| Compound | Space group | System | Theory | Result |
|---|---|---|---|---|
| HfMoN2(11-20) slab | P-6m2 | 5.9 Å film | DFT (r2SCAN) | calculated band gap 0.00 eV |
| Hf6ZrTi2(10-10) slab | P6/mmm | 4.2 Å film | PET-OMAD-S (machine-learned potential) | surface energy 1.97 J/m2 |